DFT results

Formula	Case	Functional	Remark	Hirshfeld partial charge on platinum [e]	net Hirshfeld charge on the single-atom hydrogen ligand of the central platinum [e]	Hirshfeld fragment charge of the CH3 ligand [e]	Hirshfeld charge on the 1,5-cyclooctadiene ligand [e]	Pt Hirshfeld spin population	Hirshfeld spin population on the terminal H atom bonded to the central Pt
gaseous PtHMe(cod)⁻	doublet, anion of: (1,5-cyclooctadiene)hydrido(methyl)platinum	ωB97X-D3(BJ)	the ion is at best metastable	0.23	-0.16	-0.36	-0.72	0.31	0.03